First-principles data

1. one C atom on free-standing pristine monolayer 1H-MoS2, at the transition state for passing through: r2SCAN+rVV10 (remark: bonds of the sheet break open) ΔE_def of the membrane 3.34 eV, total spin magnetic moment 2 μB
2. one Cs atom on free-standing monolayer h-BN with a six-atom hole (one ring), transition state for permeation through the layer: r2SCAN+rVV10 energy penalty for distorting the sheet 0.67 eV
3. single Sr atom on unsupported 1H-phase TaS2 monolayer with one substitutional O at an upper-face S site, transition state for permeation through the layer: rev-vdW-DF2 energy penalty for distorting the sheet 4.02 eV
4. Sc single atom + V_Te(top) in free-standing 1H-MoTe2 monolayer, transition state for permeation through the layer: r2SCAN+rVV10 energy penalty for distorting the sheet 3.40 eV